First-principles data

Task: estimate the PET-OMat-S (machine-learned potential) result for Co4PdPt4Ni4 [I4/m].
Answer: enthalpy of formation -0.05 eV/atom

Q: What does PET-OMat-S (machine-learned potential) give for LaYNiCu [Amm2]?
A: The V/N is 22.4 A^3/atom.

Q: What does DFT (PBEsol) give for La3Al4Ge2 [C2/m] (remark: without LO-TO splitting)?
A: The ω_max(Γ) is 422 1/cm.

Task: estimate the r2SCAN meta-GGA result for the (110) surface of Ti5Ni3 [P4/mmm] (8.4 Å film).
Answer: mean NN distance 2.431 Å, film thickness t from the outermost nuclear positions 6.788 Å and minimum distance between any two atoms 2.365 Å

Task: estimate the HSE03 result for Ru5Ni2 [R-3m].
Answer: DOS within ~0.2 eV of EF 1.032 states/eV per atom

Task: estimate the r2SCAN meta-GGA result for Zr5Sc3Si [Fmm2].
Answer: calculated bandgap energy 0.00 eV

Task: estimate the r²SCAN+SOC result for a W-for-Nb substitution in V3TaNb2C6 [P-1] (sublattice concentration 1/4) (remark: doubtful: it includes the strain energy of another functional's geometry).
Answer: substitution energy 1.55 eV

Q: What does PET-MAD-S 1.6 (machine-learned potential) give for the neutral Mg vacancy in BaMgAuAg [R3m] (32-site supercell, all Δμ = 0 relative to the elemental phases)?
A: The ΔEf is 1.19 eV.

Q: What does DFT (PBEsol) give for a Br-for-O substitution in ferroelectric LiNbO3 (sublattice concentration 1/24)?
A: The substitution energy is 4.60 eV.

Task: estimate the HSE06 hybrid DFT result for SrMg4Ge3 [P4/mmm].
Answer: calculated bandgap energy 0.00 eV

Task: estimate the HSE06 hybrid DFT result for Sn substituting for Ge in Cs2GeSb2 [C2/c] (1 in 6).
Answer: calculated maximum gap around the Fermi energy 1.073 eV and calculated energy gap between occupied and unoccupied states 1.073 eV

Task: estimate the r2SCAN meta-GGA result for the (110) surface of Pd5Cu4 [I4/mmm] (22.7 Å film).
Answer: surface energy γ 1.67 J/m2

Task: estimate the GW (G0W0@r²SCAN) result for a sheet of Ge2Bi2Se5 [P-3m1] (number of layers: 2).
Answer: calculated bandgap energy 0.69 eV

Task: estimate the r²SCAN+rVV10 result for the VPd7(100) surface [I4/mmm] (slab thickness = 5.8 Å).
Answer: E_vac − EF 4.90 eV

Q: What does revTPSS give for neutral interstitial H in W3B [Cmcm] (cell size N_atoms = 24)?
A: The DOS within ~0.4 eV of EF is 0.491 states/eV per atom.

Task: estimate the PBEsol0 result for pyrochlore Ca2Ta2O7.
Answer: calculated maximum gap around the Fermi energy 4.506 eV and calculated energy gap between occupied and unoccupied states 4.506 eV

Q: What does HLE17 give for the Al2NP(110) surface [Pmc21] (slab thickness = 15.1 Å)?
A: The ionization energy is 6.40 eV.

Task: estimate the PET-OMat-S (machine-learned potential) result for neutral interstitial H in Ti6Ga2C [P-62m] (27-site supercell, all Δμ = 0 relative to the elemental phases).
Answer: ΔEf -0.61 eV

Task: estimate the BEEF-vdW result for Sc2Cu2In [P4/mbm].
Answer: DOS within ~0.2 eV of EF 0.803 states/eV per atom

Task: estimate the DFT (PBEsol) result for RhNi4 [I4/mmm].
Answer: DOS within ~0.2 eV of EF 1.670 states/eV per atom, spin polarization around the Fermi energy -51.60 %, Hill-averaged shear modulus GH 112.5 GPa, E_VRH 291.2 GPa, elastic stiffness constant C11 400.2 GPa and elastic stiffness constant C12 126.3 GPa

Q: What does DFT-LDA give for the Ca2Cu2Si(010) surface [C2/c] (slab thickness = 11.0 Å)?
A: The calculated bandgap energy is 0.00 eV.

Q: What does r2SCAN meta-GGA give for a neutral Mg-on-Ir antisite defect in Mg3ZrIr4 [P4/mmm] (cell size N_atoms = 32)?
A: The largest displacement of a host atom is 0.101 Å.

Task: estimate the HSE06 hybrid DFT result for the (010) surface of TiCoNi4Al4 [Cm] (8.1 Å film).
Answer: DOS within ~0.2 eV of EF 0.381 states/eV per atom

Q: What does DFT (PBEsol) give for a Ge-for-Si substitution in SrPdAuSi2 [I-4m2] (sublattice concentration 1/10)?
A: The DOS within ~0.4 eV of EF is 0.434 states/eV per atom.

Task: estimate the DFT (PBEsol) result for a neutral S-on-Ga antisite defect (next to 1 Ga, 2 S and 1 Se) in a sheet of ordered GaSe0.5S0.5 (cell size N_atoms = 32).
Answer: total spin magnetic moment of the cell 1 μB and maximum site-projected spin moment 0.362 μB

Q: What does r2SCAN meta-GGA give for YCoGe [P4/nmm]?
A: The DOS within ~0.4 eV of EF is 0.784 states/eV per atom.

Q: What does GAM give for the MnPd10(001) surface [C2/m] (slab thickness = 5.9 Å) (remark: doubtful)?
A: The E_vac − EF is 4.74 eV.

Q: What does PET-OMAD-S (machine-learned potential) give for the PtSeTe(010) surface [P21/m] (slab thickness = 5.9 Å)?
A: The surface energy γ is 0.84 J/m2.

Q: What does r2SCAN meta-GGA give for Ti6In6PN2 [C2/m]?
A: The enthalpy of formation is -0.82 eV/atom.

Q: What does r2SCAN meta-GGA give for the (001) surface of BaTiO3 [C2/m] (12.1 Å film)?
A: The E_vac − E_CBM is 2.50 eV.
Experimentally, BaTiO3 (phase not stated) has an electron affinity of 3.82 eV (conduction band minimum relative to vacuum).

Q: What does r²SCAN+rVV10 give for a neutral Te vacancy (site 2 of 6) in Cd3HgZn2Te6 [P1] (36-atom cell, from the pure elements)?
A: The ΔEf is 2.06 eV.

Q: What does HSE06 hybrid DFT give for the CaBi2O4(010) surface [Fdd2] (slab thickness = 14.9 Å)?
A: The ionization energy is 5.18 eV.